Calculated properties

[r²SCAN+rVV10] H-terminated Si(100)-(2×1) (one H per dimer atom), etch step (*Si)2(*SiH)Si• + IF5(g) → (*Si)2(*SiH)SiF + IF4(g) (the dangling bond taking F from IF5), 1.18 nm² slab model (remark: so low a frequency is only rough): ν_imag(TS) (lower bound) = 120 cm⁻¹
[r²SCAN+rVV10] AlN(10-10) surface passivated with one fluorine atom on every top-layer aluminum and one hydrogen atom on every top-layer nitrogen, etch step *NH + HCl(g) → Cl (on 1 Al) + *NH-H (HCl splitting its H-Cl bond), 0.93 nm² slab model (remark: so low a frequency is only rough): ν_imag(TS) (lower bound) = 171 cm⁻¹
[r²SCAN+rVV10] α-cristobalite SiO2(101) with 4.9 single silanols per nm², reaction O-Si(OH)(OEt)2* + H2O → O-Si(OH)2(OEt)* + EtOH (co-reactant's ligand exchange; following O-H* + Si(OEt)4 → O-Si(OEt)3* + EtOH and then O-Si(OEt)3* + H2O → O-Si(OH)(OEt)2* + EtOH; the grafted Si is bonded to one O of the surface), 1.63 nm² cell: lower bound for the imaginary frequency ν‡ at the saddle point = 609 cm⁻¹
[r²SCAN+rVV10] hydroxylated m-HfO2(-111) with 2.3 terminal and 2.3 bridging OH per nm², reaction O-H* + BBr3 → O-BBr2* + HBr (first ligand exchange), lateral cell size 1.31 nm² (remark: the saddle covers only a later part of the step; so low a frequency is only rough): lower bound for the imaginary frequency ν‡ at the saddle point = 100 cm⁻¹
[r²SCAN+rVV10] amorphous Si3N4 surface bearing 4.3 fluorine atoms and 4.3 NH groups per square nanometer, etch step (*N)3SiF + Cl(g) → (*N)2SiClF + *N• (Cl• breaking the Si-N back bond, from the Si side), Si site with starting neighbours F 1.58 Å, N 1.73 Å, N 1.77 Å, N 1.80 Å, the 1.80 Å bond being cleaved, cell area 1.16 nm² (remark: one patch of a glass that a learned potential made; one site of one small amorphous model; the surface is metastable, as it has a lower form; so low a frequency is only rough): ν_imag(TS) (lower bound) = 184 cm⁻¹
[r²SCAN+rVV10] clean bixbyite In2O3(111) surface, etch step *InBr2 + HBr(g) → *InBr2-Br + H (on 1 Br), where Br is shared with In (HBr splitting its H-Br bond; once the site has reacted with 2 HBr), 1.78 nm² slab model (remark: the reference surface relaxed to a lower form; the site starts with other ligands than the equation's; so low a frequency is only rough): ν_imag(TS) (lower bound) = 22 cm⁻¹